First-principles data

r2SCAN run on C46W33 (P321) finished: magnetic moment = 0.00 μB/atom
PBEsol run on C54LuNb26TiV26 (P-3m1) finished: atomic volume = 10.0 Å³/atom
r2SCAN+rVV10 run on Ir6KNaSi6Sr2 (P4mm) finished: average surface energy γ_avg of the Wulff particle = 0.57 J m⁻², Wulff area fraction of the main facet family = 76 %, particle flatness (Wulff model) = 6.21, elongation of the Wulff shape = 1, sphericity of the equilibrium crystal shape = 0.56, formation energy of a 5 nm nanoparticle = -0.622 eV per atom
HSE06 run on TiTaO3N (P21/c) finished: E_f = -2.58 eV per atom
r2SCAN run on Mg4HgS5 (I-4), (210) surface finished: γ_surf = 0.58 J m⁻²
r2SCAN run on Na4Sn2Ge3O12 (R-3c), (01-12) surface finished: γ_surf = 0.93 J m⁻²
SCAN run on Ba4Ge19Zn4 (R3c) finished: magnetic moment = 0.00 μB/atom
r2SCAN run on Co4Si3P (R3), (01-12) surface, no spin finished: γ_surf = 1.40 J m⁻²